r2SCAN run on Ti3Pt3Ge2Si (I-4m2) finished: hole effective mass (harmonic mean over directions) = 0.640 m0
TASK run on MgSiO3 (Ibam) finished: hole effective mass (harmonic mean over directions) = 2.254 m0
r2SCAN run on AlGaTe3 (Cc) finished: hole effective mass (harmonic mean over directions) = 0.682 m0, GH = 16.78 GPa, E_Hill = 41.33 GPa, maximum zone-centre phonon frequency ω_max of the modelled cell = 338.2 cm⁻¹, formation energy referenced to the Imm2 phases of Al2Te3 and Ga2Te3 = 1.741 meV per atom, Poisson's ratio (Hill) = 0.231
PBEsol run on MgSnN2 (magnesium tin nitride) (No. 122) finished: hole effective mass (harmonic mean over directions) = 0.346 m0
PBEsol run on Al5P2As3 (I-4m2) finished: hole effective mass (harmonic mean over directions) = 0.297 m0, GH = 41.84 GPa, E_Hill = 106.5 GPa, elastic stiffness c11 = 142.6 GPa, elastic stiffness c12 = 32.88 GPa
HSE06 run on Ag2HgSnS2TeSe (Cm) finished: hole effective mass (harmonic mean over directions) = 0.212 m0, formation energy referenced to the Fmm2 phases of Ag2HgSnS2Se2 and Ag2HgSnS2Te2 = -0.376 meV per atom
LDA run on KRbTe (potassium rubidium telluride) (No. 216) (remark: doubtful) finished: hole effective mass (harmonic mean over directions) = 2.321 m0
PBEsol run on rock-salt PbS (remark: doubtful: the gap is so narrow that the bands may be inverted) finished: hole effective mass (harmonic mean over directions) = 0.097 m0 [measured: hole mass = 0.1 m_e]
HLE17 run on CuSiAsO (No. 160) finished: hole effective mass (harmonic mean over directions) = 0.553 m0
PBEsol run on CaMgHgF6 (Imm2) (remark: doubtful) finished: hole effective mass (harmonic mean over directions) = 3.841 m0
rVV10 run on CaAgSCl (No. 166) finished: hole effective mass (harmonic mean over directions) = 0.979 m0, GH = 17.32 GPa, E_Hill = 44.79 GPa, elastic stiffness c11 = 73.38 GPa, elastic stiffness c12 = 34.02 GPa
r2SCAN run on Cs4ZnSb2 (cesium zinc antimonide) (No. 166) finished: hole effective mass (harmonic mean over directions) = 1.344 m0
TM run on ZnHg2O3 (zinc mercury oxide) (No. 9) finished: hole effective mass (harmonic mean over directions) = 1.526 m0
r2SCAN run on Ag2CaPbCl6 (silver calcium lead chloride) (No. 146) (remark: doubtful) finished: hole effective mass (harmonic mean over directions) = 1.526 m0
SOGGA run on TlInH2S2 (No. 2) finished: hole effective mass (harmonic mean over directions) = 1.670 m0
LDA+SOC run on ScLiSe2 (scandium lithium selenide) (No. 160) finished: hole effective mass (harmonic mean over directions) = 0.340 m0
r²SCAN+rVV10 run on MgPb2S2Se (No. 71) finished: hole effective mass (harmonic mean over directions) = 0.247 m0
r2SCAN run on Cs2CdZn2O4 (cesium cadmium zinc oxide) (No. 12) (remark: doubtful) finished: hole effective mass (harmonic mean over directions) = 1.984 m0
PBEsol run on In4GaAlN6 (indium gallium aluminum nitride) (No. 156) (remark: doubtful: the gap is so narrow that the bands may be inverted) finished: hole effective mass (harmonic mean over directions) = 0.122 m0
TM run on LiNaAlGaS4 (No. 82) finished: hole effective mass (harmonic mean over directions) = 0.729 m0, formation energy referenced to the I-4 phases of LiNaAl2S4 and LiNaGa2S4 = 1.557 meV per atom
r2SCAN run on Y2VAsO8 (I-4m2) (remark: doubtful) finished: hole effective mass (harmonic mean over directions) = 3.796 m0
PBEsol run on BeHg2Cd2S5 (Imm2) finished: hole effective mass (harmonic mean over directions) = 0.204 m0, GH = 20.74 GPa, E_Hill = 56.32 GPa, Poisson's ratio (Hill) = 0.358, aggregate compressional wave velocity VP = 3.994 km/s
r²SCAN+D3(BJ) run on HfZr2SSe5 (No. 8) finished: hole effective mass (harmonic mean over directions) = 0.586 m0, maximum zone-centre phonon frequency ω_max of the modelled cell = 296.3 cm⁻¹, formation energy referenced to the P31m phases of Zr3SSe5 and Hf3SSe5 = 0.377 meV per atom
optPBE-vdW run on BaCdO2 (barium cadmium oxide) (No. 152) (remark: doubtful) finished: hole effective mass (harmonic mean over directions) = 5.229 m0
rMGGAC run on Cs2NaLiS2 (cesium sodium lithium sulfide) (No. 115) finished: hole effective mass (harmonic mean over directions) = 1.384 m0
PBEsol run on AlGeP (No. 156) finished: hole effective mass (harmonic mean over directions) = 0.160 m0, GH = 46.90 GPa, E_Hill = 117.6 GPa, elastic stiffness c11 = 151.7 GPa, elastic stiffness c12 = 48.87 GPa
r2SCAN run on Cs-Sr-Mg-Bi compound Cs2SrMgBi2 (No. 115) (remark: doubtful) finished: hole effective mass (harmonic mean over directions) = 0.870 m0
PBEsol run on Rb3NbSe4 (rubidium niobium selenide) (No. 217) finished: hole effective mass (harmonic mean over directions) = 1.166 m0
PBEsol run on NaBrCl2 (R-3m) finished: hole effective mass (harmonic mean over directions) = 1.545 m0
SOGGA run on Cs2K2ZnSb2 (cesium potassium zinc antimonide) (No. 166) finished: hole effective mass (harmonic mean over directions) = 1.347 m0, GH = 6.35 GPa, E_Hill = 16.20 GPa, elastic stiffness c11 = 21.67 GPa, elastic stiffness c12 = 8.10 GPa
r2SCAN run on ZnCd3Al4As4O4 (No. 1) finished: hole effective mass (harmonic mean over directions) = 0.617 m0, maximum zone-centre phonon frequency ω_max of the modelled cell = 683.6 cm⁻¹, formation energy referenced to the Pca21 phases of ZnAlAsO and CdAlAsO = -2.675 meV per atom
r²SCAN+D3(BJ)-ATM run on Sc4Se3O4 (No. 38) finished: hole effective mass (harmonic mean over directions) = 0.093 m0